Simulation summary

formula; symmetry; system; functional; remark; result
tetragonal Cu15In4; P4/mmm; Pb on the In site (Pb_{In}) (site 1 of 2), dopant: Pb, 12.5%; DFT (LDA); doubtful; N(E) within ~0.4 eV of EF 0.335 states/eV per atom
hexagonal MgLuScB6; P-6m2; -; TM; -; "N(E) within ~0.4 eV of EF 0.249 states/eV per atom; formation energy referenced to the P6/mmm phases of MgSc2B6 and MgLu2B6 4.780 meV atom⁻¹"
Hf6PtAl2; P-62m; -; r2SCAN+SOC; -; N(E) within ~0.4 eV of EF 0.769 states/eV per atom
cubic PtAg3; Pm-3m; Li on the Ag site (Li_{Ag}), 1/24 substitution; HISS; -; N(E) within ~0.4 eV of EF 0.207 states/eV per atom
TiCrCo2; P4/mmm; neutral Cr-on-Ti antisite, 32-atom cell; DFT (r2SCAN); doubtful; "N(E) within ~0.4 eV of EF 0.510 states/eV per atom; spin polarization near the Fermi level 69.39 %; M_tot per cell 34.93 μ_B; max. atomic spin moment ms 2.469 μ_B"
zeta-Cu10Sn3; P63/m; As on the Sn site (As_{Sn}), 1/6 substitution; DFT (r2SCAN); -; N(E) within ~0.4 eV of EF 0.232 states/eV per atom
tetragonal MnPd14Ag; P4/mmm; neutral Pd vacancy (V_{Pd}) (site 3 of 5), 32 atoms per supercell; r2SCAN+rVV10; -; "N(E) within ~0.4 eV of EF 1.152 states/eV per atom; spin polarization near the Fermi level -21.42 %; M_tot per cell 17 μ_B; max. atomic spin moment ms 4.317 μ_B"
rhombohedral Fe7Co; R-3m; -; GAM; -; "N(E) within ~0.4 eV of EF 0.713 states/eV per atom; spin polarization near the Fermi level -62.72 %; max. atomic spin moment ms 2.770 μ_B"